Crystal  System  Method  Remark  Thermochemical reaction threshold ΔE(0 K) [eV]
O⁻ + TaOF⁺ ion-pair channel of gas-phase TaO2F under electron impact  -  B2GP-PLYP-D3(BJ)//ωB97X-D3(BJ)  not checked against measurements  13.60
electron-impact dissociative attachment of SiHFI gas forming SiHF and I⁻  -  B2GP-PLYP-D3(BJ)//ωB97X-D3(BJ)  not checked against measurements  -0.96
gas-phase dissociative electron attachment e⁻ + RuEt(CO)2 → RuEt(CO)⁻ + CO  -  r2SCAN-D4//ωB97X-D3(BJ)  not checked against measurements; a ground state's spin is unsure  1.21
the gas-phase dissociative electron attachment e⁻ + AlMe(PH3) → Al(PH3) + CH3⁻  -  r2SCAN-D4//ωB97X-D3(BJ)  not checked against measurements  2.62
gas-phase dissociative electron attachment e⁻ + V(NEtMe)3 → V(NEtMe)2 + NEtMe⁻  -  ωB97M-V//ωB97X-D3(BJ)  not checked against measurements  2.42
dissociative (e,2e) ionization of gas-phase BF3(OH2) to H2O⁺ and neutral BF3  -  B2GP-PLYP-D3(BJ)//ωB97X-D3(BJ)  not checked against measurements  12.76
dissociative attachment of a free electron to MoS2 (gas phase, products MoS⁻ and S)  -  B2GP-PLYP-D3(BJ)//ωB97X-D3(BJ)  not checked against measurements; spin-contaminated  3.48
dissociative (e,2e) ionization of gas-phase Ru(CO)3(PF3) to CO⁺ and neutral Ru(CO)2(PF3)  -  B2GP-PLYP-D3(BJ)//ωB97X-D3(BJ)  not checked against measurements  15.88
reaction SiClI2(g) + e⁻ → SiI2⁺(g) + Cl(g) + 2e⁻  -  CCSD(T)//ωB97X-D3(BJ)  not checked against measurements  11.56
gas-phase dissociative electron attachment e⁻ + HiPr-amd → iPr-amd⁻ + H  parent molecule: N,N'-diisopropylacetamidine  r2SCAN-D4//ωB97X-D3(BJ)  not checked against measurements  2.06
gas-phase dissociative electron attachment e⁻ + ZnCpEt → ZnCp⁻ + C2H5  -  PBE0-D3(BJ)//ωB97X-D3(BJ)  not checked against measurements  0.91
the gas-phase dissociative ionization e⁻ + Hhfac → CF3CCHC(O)CF3⁺ (rearranged) + OH + 2 e⁻  parent molecule: hexafluoroacetylacetone (enol)  PBE0-D3(BJ)//ωB97X-D3(BJ)  -  13.56
reaction AsO(OH)(g) + e⁻ → AsO(g) + OH⁻(g)  -  r2SCAN-D4//ωB97X-D3(BJ)  not checked against measurements  2.29
gas-phase dissociative ionization e⁻ + NEt2 → CH3CHNCH2CH3 + H⁺ + 2 e⁻  parent molecule: diethylaminyl radical  CCSD(T)//ωB97X-D3(BJ)  not checked against measurements  14.82
gas-phase dissociative ionization e⁻ + Al(C5Me5) → Al + C5Me5⁺ + 2 e⁻  -  B2GP-PLYP-D3(BJ)//ωB97X-D3(BJ)  not checked against measurements  10.56
Cl⁻ + CuBr⁺ ion-pair channel of gas-phase CuClBr under electron impact  -  CCSD(T)//ωB97X-D3(BJ)  not checked against measurements  8.50
the gas-phase ion-pair formation e⁻ + AlH3(py) → AlH3⁻ + pyridine⁺ + e⁻  py: pyridine  ωB97M-V//ωB97X-D3(BJ)  not checked against measurements  10.10
gas-phase dissociative electron attachment e⁻ + Zn(OiPr)2 → Zn(OiPr) + OiPr⁻  -  PBE0-D3(BJ)//ωB97X-D3(BJ)  not checked against measurements  1.85
dissociative attachment of a free electron to SnH2(NH2)2 (gas phase, products SnH(NH2)2⁻ and H)  -  CCSD(T)//ωB97X-D3(BJ)  not checked against measurements  1.16
gas-phase dissociative ionization e⁻ + HfCl3(OiPr) → HfCl3⁺ + OiPr + 2 e⁻  -  B2GP-PLYP-D3(BJ)//ωB97X-D3(BJ)  not checked against measurements  13.37
gas-phase dissociative ionization e⁻ + InMe2(NHMe) → InMe(NHMe)⁺ + CH3 + 2 e⁻  -  r2SCAN-D4//ωB97X-D3(BJ)  not checked against measurements  8.66
the gas-phase dissociative ionization e⁻ + IrCl(NH2) → IrCl + NH2⁺ + 2 e⁻  -  ωB97M-V//ωB97X-D3(BJ)  not checked against measurements; a ground state's spin is unsure  14.47
gas-phase dissociative electron attachment e⁻ + Zr(NMe2)2(OH) → Zr(NMe2)2⁻ + OH  -  B2GP-PLYP-D3(BJ)//ωB97X-D3(BJ)  not checked against measurements; spin-contaminated  5.35
gas-phase ion-pair formation e⁻ + Hf(NH2)(NMe2)2 → Hf(NH2)(NMe2)⁺ + NMe2⁻ + e⁻  -  PBE0-D3(BJ)//ωB97X-D3(BJ)  not checked against measurements  9.27